Task: estimate the DFT (PBEsol) result for t-phase Hf$_{0.5}$Zr$_{0.5}$O$_{2}$ (P42/nmc) with 18.8% Sm (cation-site basis) and 4.69% compensating O vacancies (O-site basis) (zero external stress, random alloy modelled by one Hf$_{13}$Zr$_{13}$Sm$_{6}$O$_{61}$ SQS) (remark: the same calculation in r2SCAN+rVV10 missed its lab check; the polar phase is strongly distorted; a more distorted form of the stress-free polar phase is lower; the tetragonal cell is distorted, and is tetragonal only on average; nearer to cubic than to tetragonal).
Answer: relative energy (polar Pca2_1 phase = 0) -84.9 meV per formula unit

Task: estimate the r2SCAN meta-GGA result for a P-on-Ga antisite defect in cubic GaP (defect charge of 0) (remark: such values missed their lab check, which had only other elements).
Answer: initial-state P 2p core-level binding energy shift relative to the pristine crystal for an atom 0.6 Å from the defect center 1.31 eV, P 2p binding-energy shift from the defect-free crystal in the initial-state approximation (average of 3 atoms 2.2 Å from the defect center) 0.64 eV, initial-state P 2p core-level binding energy shift relative to the pristine crystal for an atom 2.8 Å from the defect center -0.87 eV, Ga 2p binding-energy shift from the defect-free crystal in the initial-state approximation (average of 3 atoms 3.4 Å from the defect center) 0.00 eV, Ga 2p binding-energy shift from the defect-free crystal in the initial-state approximation (average of 2 atoms 3.9 Å from the defect center) 0.20 eV and P 2p binding-energy shift from the defect-free crystal in the initial-state approximation (average of 3 atoms 4.0 Å from the defect center) 0.02 eV

Task: estimate the scalar-relativistic MP2 result for a single gas-phase pair of neutral Kr and Sr atoms (lowest electronic state found, relative to the separated-atom limit) (remark: not checked against measurements).
Answer: V(r = 0.7 Å) 688.7 eV, V(r = 0.8 Å) 435.2 eV, V(r = 0.9 Å) 290.0 eV, V(r = 1 Å) 198.8 eV, V(r = 1.3 Å) 70.88 eV and V(r = 1.4 Å) 50.54 eV

Q: What does PBEsol on r2SCAN+rVV10 geometries give for a missing N atom at the 180° domain boundary on (10$\bar{1}$0) in wurtzite-phase AlN (zigzag polarity inversion boundary (IDB*), +4% biaxial strain normal to [0001], defect charge +1 e, one defect for every 94 Å² of boundary) (remark: not checked against measurements; uncorrected for its images' field, which can attract the wall)?
A: The defect–wall interaction energy, with attraction counted as positive is 0.138 eV and the magnitude of the defect energy difference between the two domains is 0.000 eV.

Task: estimate the r2SCAN+rVV10 result for a T-phase (P42/nmc) Hf$_{0.5}$Zr$_{0.5}$O$_{2}$ (110) film with 6 layers of metal ions and vacuum on both sides (Miller indices referred to a 3.6 × 3.6 × 5.2 Å cell, alternating Hf and Zr planes, clean surface) (remark: the same calculation in HSE06 missed its lab check; it may have no barrier to the lower form; only metastable; the k-mesh can miss a band edge).
Answer: ionisation energy I from bulk E$_{v}$ (mean of top and bottom faces) 8.16 eV

Q: What does transition-state theory on rev-vdW-DF2//r2SCAN+rVV10 give for the reaction MoCl5 → MoCl5* (between the inhibitors) at a full inhibitor layer of trimethoxy(propyl)silane (bound by Si(nPr)(OMe)3 → SiC6H15O3* + ½ H2; 1.8 per nm²) on clean Pt(111) (1.67 nm² periodic slab, gas held at 10 Pa) (remark: not checked against measurements; from a constrained structure, not a true saddle; its electronic state is in doubt; the adsorbed precursor is ionized, so this holds only at about one per cell; the inhibitors move aside, over an unknown barrier; the product can fall back, so it assumes a further step that takes 1 s; the top may be a constrained point on the way into the layer; with estimated vibrations)?
A: The log10 of net reaction events per site per second at 250 °C, disregarding competing reactions is -2.2, the log10 of net reaction events per site per second at 400 °C, disregarding competing reactions is -4.8 and the log10 of net reaction events per site per second at 550 °C, disregarding competing reactions is -6.4.

Q: What does r2SCAN+rVV10 give for wurtzite GaN with Sc on 8.33% of the cation sites ((0001) film at -3% biaxial strain, one quasi-random Ga44Sc4N48 cell, single domain) (remark: this method missed its lab check)?
A: The out-of-plane d$_{33}$,f of a substrate-clamped film is 1.20 pm/V.

Q: What does detailed balance with unit sticking on optB88-vdW//rev-vdW-DF2 give for adsorbed SiH$_{4}$ on Co/Si-terminated CoSi(100) (remark: the same calculation in rev-vdW-DF2 missed its lab check on binding energies)?
A: The common logarithm of the desorption rate coefficient k$_{des}$ in s⁻¹ at 200 °C is 6.0, the common logarithm of the desorption rate coefficient k$_{des}$ in s⁻¹ at 300 °C is 7.7 and the common logarithm of the desorption rate coefficient k$_{des}$ in s⁻¹ at 400 °C is 8.9.

Task: estimate the transition-state theory on rev-vdW-DF2//r2SCAN+rVV10 result for the etch step (*Ge)Ge(OH)3 + H2O(g) + H2O(g) → *GeH + Ge(OH)4(g) + H2O(g) (H2O breaking the last Ge-Ge back bond, with a second H2O as the proton's relay; once the site has reacted with 2 H2O) on Si$_{0.5}$Ge$_{0.5}$(100)-(2×1), with one H on each dimer atom (surface unit cell of 1.22 nm²) (remark: r2SCAN+rVV10 missed its lab check on barriers; a higher saddle may lie on the way; a lower path may exist; one random arrangement of the alloy).
Answer: log10 of the unimolecular rate constant in s⁻¹ at 25 °C, adsorbed state to transition state -16.5, log10 of the unimolecular rate constant in s⁻¹ at 250 °C, adsorbed state to transition state -4.5 and log10 of the unimolecular rate constant in s⁻¹ at 600 °C, adsorbed state to transition state 1.9

Task: estimate the rev-vdW-DF2//r2SCAN+rVV10 result for the reaction AlBr3* → Al vacancy + AlBr3(g) at a top Al atom (originally bonded to 5 F) on a-AlF$_{3}$ (surface unit cell of 1.39 nm²) (remark: not checked against measurements; a state may be metastable; one site of one small amorphous model).
Answer: desorption energy of the volatile etch product 2.45 eV

Task: estimate the rev-vdW-DF2//r2SCAN+rVV10 result for the reaction Si2H6(g) → SiH3* + SiH3* (dissociative adsorption) at the two atoms of one dimer (bare As and bare As) on pristine GaAs(001) c(4×4)β (dimer in the middle position of its block, in-plane cell area 1.28 nm²) (remark: not checked against measurements; other bonds change too).
Answer: reaction energy ΔE, separated reactants → product 0.55 eV

Task: estimate the r2SCAN+rVV10 result for the band of the wag of PH2 bonded to Si (one mode per cell) at the reacting site after the step PH3(g) → PH2* + H* (at the two atoms of one dimer (bare Si and bare C)) on clean 2×1-reconstructed Si(001) surface (2.4 nm² supercell) (remark: the product may have lower forms).
Answer: harmonic wavenumber 634 1/cm